DFT results

Within r²SCAN, the Σ61 (954)[-111] symmetric tilt grain boundary in fcc Al (remark: not checked against measurements) is found to have a work of separation to the crystal's plain, relaxed faces of 1.53 J/m² and a work of cleaving the perfect crystal on the boundary's planes of 2.15 J/m².